First-principles data

With PET-MAD-S 1.6 (machine-learned potential), we obtain for MoW$_2$HfN$_4$ in P$\bar{3}$m1, #164 (+2.4% biaxial strain in (11$\bar{2}$0), no Poisson relaxation) an elastic strain energy of 27.47 meV/atom and a mean in-plane stress σ$_∥$ (positive = tensile) of 17.12 GPa. With PET-OMAD-S (machine-learned potential), we obtain for Ga$_2$NP in R$\bar{3}$m, #166 an atomic volume of 12.8 Å³ per atom. With r²SCAN, we obtain for ScFeS3 in Pm-3m (remark: doubtful: it includes the strain energy of another functional's geometry) a formation enthalpy of -0.52 eV/atom. Calculations on NbTaK$_6$Se$_{16}$ in C2, #5 with GGA-PBE yield a calculated E$_{gap}$ of 0.50 eV. With GGA-PBEsol, we obtain for Sn2HfTiO6 in Amm2 (on the lattice of Pb2HfTiO6) a calculated E$_{gap}$ of 1.93 eV. Calculations on Zn$_5$Mg$_2$O$_7$ in R3m, #160 (biaxial ε$_∥$ = -0.5%, (10$\bar{1}$0) plane) with GGA-PBEsol yield a calculated E$_{gap}$ of 0.93 eV. Calculations on an atomically thin sheet of Ga$_3$Se$_2$S (in-plane ε$_{xx}$ = ε$_{yy}$ = -1.5%) with HSE06@PBE yield a CBM depth below vacuum of 3.39 eV. Calculations on cubic hafnium oxide with MACE-MPA-0+D3(BJ) (machine-learned potential) yield a bulk elastic modulus of 259 GPa. Experimentally, HfO2 (PbCl2 type, Pnma) has a bulk modulus of 340 GPa.